- Mg1 Pb2 S5 Sn2 (R3m, #160), at 8 GPa: DFT-PBEsol computed band gap 0.00 eV